Computed values

BaCdBiF, (100) film, about 9 Å thick (on the ordered crystal's own axes) / HSE06 / theoretical band gap 0.96 eV
Y8SbAs3Te4 (No. 166), neutral antimony-on-yttrium antisite defect (next to 3 As and 3 Te), 32 atoms per supercell, pure elements as reference / LDA (remark: doubtful: it includes the strain energy of another functional's geometry) / defect formation enthalpy ΔHf 3.43 eV